{"compound": "reaction AlH3(N(CH3)3)* → AlH3* + N(CH3)3* on Al-terminated γ-TiAl(110) precovered with 7.3 Br per nm²", "system": "1.37 nm² cell", "method": "RPBE//rev-vdW-DF2", "remark": "the layer has a lower arrangement that the search missed; the barrier may be too high, as the path starts above the reactants' lowest state; the saddle has no imaginary mode on a rigid slab; the surface itself rearranges; counts from the reactant's rearranged layer; the top may be too high, as its layer is in a higher form than the reactant's; may include a further rebuilding of the surface; any barrier to entering the layer is left out", "TS energy vs. gas-phase reactant [eV]": 0.26}
{"compound": "reaction Ru(C6H6)(tmm)* → Ru(CH2C(CH)CH2)(C6H6)* + H* on Ru(0001) precovered with 3.1 tmm per nm²", "system": "1.59 nm² cell, tmm: trimethylenemethane", "method": "RPBE//rev-vdW-DF2", "TS energy vs. gas-phase reactant [eV]": 3.56}
{"compound": "reaction Cu(P(CH3)3)(Cp)* → Cu(Cp)* + P(CH3)3* on Al-terminated θ-CuAl2(001) precovered with 3.3 (Cp) per nm²", "system": "1.83 nm² cell", "method": "RPBE//rev-vdW-DF2", "remark": "the barrier may be far too high, as the path may not begin at the reactant's lowest pose; the layer rearranges into a higher form than its reference, and a lower one may exist; the search may have missed a lower arrangement of the layer", "TS energy vs. gas-phase reactant [eV]": 2.75}
{"compound": "SiCl₄(ads) → SiCl₃(ads) + Cl(ads) on Si-terminated NiSi₂(111) at an Cl precoverage of 8.7 nm⁻²", "system": "1.15 nm² cell", "method": "RPBE//rev-vdW-DF2", "remark": "the barrier may be too high, as the path starts above the reactants' lowest state; the surface itself rearranges; the layer rearranges into a higher form than its reference, and a lower one may exist; the barrier may be too low, as DFT didn't follow the whole path", "TS energy vs. gas-phase reactant [eV]": 4.07}
{"compound": "bond scission CH₃CH₂I(a) → CH₂CH₂I(a) + H(a) on Mo(110) with an ethylbenzene adlayer of 1.7 molecules/nm²", "system": "1.75 nm² cell, PhEt: ethylbenzene", "method": "RPBE//rev-vdW-DF2", "remark": "the layer rearranges into a higher form than its reference, and a lower one may exist; the search may have missed a lower arrangement of the layer; any barrier to entering the layer is left out; the saddle is mainly another motion than the bond's breaking; a reactant or product has no intact minimum; further bonds break past the saddle", "TS energy vs. gas-phase reactant [eV]": 0.39}
{"compound": "reaction chd* → cyclo[CH2CHCHCHCHCH]* + H* on Rh(111) precovered with 11.9 H per nm²", "system": "1.01 nm² cell, chd: 1,3-cyclohexadiene", "method": "RPBE//rev-vdW-DF2", "remark": "any barrier to entering the layer is left out", "TS energy vs. gas-phase reactant [eV]": 0.43}
{"compound": "the reaction CH3CH(CH3)OH* → CH3CH(CH3)O* + H* on Ir(111) precovered with 2.9 CH2CHCH2 per nm²", "system": "1.03 nm² cell", "method": "rev-vdW-DF2", "remark": "this method missed its lab check on clean surfaces' barriers; any barrier to entering the layer is left out", "TS energy vs. gas-phase reactant [eV]": -0.05}
{"compound": "the reaction Pt(CH3)2(CO)2* → Pt(CH3)2(CO)* + CO* on Si-terminated PtSi(011) (axes b < a < c) precovered with 5.7 Cl per nm²", "system": "1.58 nm² cell", "method": "r2SCAN+rVV10//rev-vdW-DF2", "remark": "the same calculation in rev-vdW-DF2 missed its lab check on clean surfaces' barriers", "TS energy vs. gas-phase reactant [eV]": 0.83}
{"compound": "the reaction SiH3N(CH3)2* → SiH2N(CH3)2* + H* on Si-terminated MnP-type RhSi(011) (axes b < a < c) precovered with 10.1 F per nm²", "system": "1.58 nm² cell", "method": "optB88-vdW//rev-vdW-DF2", "remark": "the same calculation in rev-vdW-DF2 missed its lab check on clean surfaces' barriers; the layer has a lower arrangement that the search missed; the surface itself rearranges; counts from the reactant's rearranged layer; may include a further rebuilding of the surface; any barrier to entering the layer is left out", "TS energy vs. gas-phase reactant [eV]": -0.85}
{"compound": "reaction Ru(chd)(CO)3* → Ru(cyclo[CH2CHCHCHCHCH])(CO)3* + H* on Al-terminated RuAl(100) precovered with 22.3 Ru per nm²", "system": "1.61 nm² cell, chd: 1,3-cyclohexadiene", "method": "optB88-vdW//rev-vdW-DF2", "remark": "the same calculation in rev-vdW-DF2 missed its lab check on clean surfaces' barriers; the program warned about an electronic state; the layer rearranges into a higher form than its reference, and a lower one may exist; the search may have missed a lower arrangement of the layer; further bonds break past the saddle", "TS energy vs. gas-phase reactant [eV]": -4.78}
{"compound": "the reaction MoOCl4* → MoCl4* + O* on Si-terminated Mo3Si(110) precovered with 14.8 H per nm²", "system": "1.35 nm² cell", "method": "RPBE//rev-vdW-DF2", "remark": "the saddle has no imaginary mode on a rigid slab; the layer rearranges into a higher form than its reference, and a lower one may exist; any barrier to entering the layer is left out; the saddle is mainly another motion than the bond's breaking", "TS energy vs. gas-phase reactant [eV]": -0.21}
{"compound": "the reaction Si3H8* → SiH3SiHSiH3* + H* on Si-terminated tetragonal WSi2(112) precovered with 6.4 Br per nm²", "system": "1.24 nm² cell", "method": "r2SCAN+rVV10//rev-vdW-DF2", "remark": "the same calculation in rev-vdW-DF2 missed its lab check on clean surfaces' barriers; the layer has a lower arrangement that the search missed; the surface itself rearranges; the layer rearranges into a higher form than its reference, and a lower one may exist", "TS energy vs. gas-phase reactant [eV]": 0.56, "difference in gas-referenced transition-state energy between the covered and clean surfaces (covered − clean) [eV]": 0.76}
{"compound": "the reaction AlCl3* → AlCl2* + Cl* on Al/Sc-terminated Al3Sc(111) precovered with 16.4 Al per nm²", "system": "1.16 nm² cell", "method": "rev-vdW-DF2", "remark": "this method missed its lab check on clean surfaces' barriers; the surface itself rearranges; further bonds break past the saddle", "TS energy vs. gas-phase reactant [eV]": -1.34, "difference in gas-referenced transition-state energy between the covered and clean surfaces (covered − clean) [eV]": 0.38}
{"compound": "SiH₂I₂* → SiH₂I* + I* step on a CoSi(100) slab with Co/Si termination and 2.6 acac per nm² already adsorbed", "system": "1.56 nm² cell, acac: acetylacetonate", "method": "RPBE//rev-vdW-DF2", "TS energy vs. gas-phase reactant [eV]": 0.44}
{"compound": "the reaction Ti(CH3)Cl3* → Ti(CH3)Cl2* + Cl* on Si-terminated C54-TiSi2(111) precovered with 5.9 I per nm²", "system": "1.36 nm² cell", "method": "RPBE//rev-vdW-DF2", "remark": "the layer has a lower arrangement that the search missed; any barrier to entering the layer is left out", "TS energy vs. gas-phase reactant [eV]": 1.11}
{"compound": "surface step SiH₃N(CH₃)₂* → N(CH₃)₂* + SiH₃* on Si-terminated tetragonal MoSi₂(112) with a preadsorbed CO coverage of 8.1 nm⁻²", "system": "1.24 nm² cell", "method": "optB88-vdW//rev-vdW-DF2", "remark": "the same calculation in rev-vdW-DF2 missed its lab check on clean surfaces' barriers; the layer has a lower arrangement that the search missed; the surface itself rearranges; counts from the reactant's rearranged layer; the top may be too high, as its layer is in a higher form than the reactant's; may include a further rebuilding of the surface", "TS energy vs. gas-phase reactant [eV]": 2.20}
{"compound": "the reaction SiH3N(CH3)2* → N(CH3)2* + SiH3* on Si-terminated IrSi(011) (axes b < a < c) precovered with 3.8 N(CH3)2 per nm²", "system": "1.57 nm² cell", "method": "r2SCAN+rVV10//rev-vdW-DF2", "remark": "the same calculation in rev-vdW-DF2 missed its lab check on clean surfaces' barriers; the layer rearranges into a higher form than its reference, and a lower one may exist; any barrier to entering the layer is left out; only an estimate, as no saddle converged", "TS energy vs. gas-phase reactant [eV]": -0.69}
{"compound": "H loss from SiH₃Cl* to give SiH₂Cl* and H* on the Si-terminated (101̄2) facet of TaSi₂ already carrying 6.5 I adatoms per nm²", "system": "1.53 nm² cell", "method": "r2SCAN+rVV10//rev-vdW-DF2", "remark": "the same calculation in rev-vdW-DF2 missed its lab check on clean surfaces' barriers; the barrier may be far too high, as the path may not begin at the reactant's lowest pose; the surface itself rearranges; the layer rearranges into a higher form than its reference, and a lower one may exist; the search may have missed a lower arrangement of the layer; getting through the layer probably has a higher barrier; the top lies below the separated reactants or products", "TS energy vs. gas-phase reactant [eV]": 0.62}
{"compound": "reaction AlH3(N(CH3)3)* → AlH3* + N(CH3)3* on Al/Rh-terminated RhAl(110) precovered with 15.8 Rh per nm²", "system": "1.01 nm² cell", "method": "rev-vdW-DF2", "remark": "this method missed its lab check on clean surfaces' barriers; only an estimate, as no saddle converged", "TS energy vs. gas-phase reactant [eV]": -1.93}
{"compound": "Si₂H₆* dissociation to SiH₃SiH₂* and H* on NiSi(010) with mixed Ni/Si termination (indexed with b < a < c)", "method": "RPBE//rev-vdW-DF2", "remark": "further bonds break past the saddle", "TS energy vs. gas-phase reactant [eV]": -0.28}